Simulation summary

With PET-OMAD-S (machine-learned potential), we obtain for GeTiZr (P4/nmm, tetragonal) an elastic stiffness constant C<sub>44</sub> of 64.39 GPa, a highest Γ-point phonon frequency of the simulation cell of 300.9 cm-1 and a Hill-averaged Poisson ratio of 0.312. Calculations on Sc4RuAg2Ga (R-3m) with SevenNet-0 (machine-learned potential) yield an elastic stiffness constant C<sub>44</sub> of 10.80 GPa, a highest Γ-point phonon frequency of the simulation cell of 198.6 cm-1, a Hill-averaged Poisson ratio of 0.404, a polycrystalline longitudinal sound velocity of 4.053 km s⁻¹, a shear sound speed (polycrystalline) of 1.625 km s⁻¹ and a θ<sub>D</sub>^el of 205.1 K.